Compound, Space group, Method, Result
ordered Hf₁.₅Zr₀.₅Ni₃, Cm, r2SCAN, average distance between Zr and its 15 nearest neighbours 2.968 angstrom; average distance between Hf and its 15 nearest neighbours 2.953 angstrom
Sr₂CuSi₂O₇, P4̄2₁m, LDA+U, largest local spin magnetic moment μ_spin 0.704 Bohr magnetons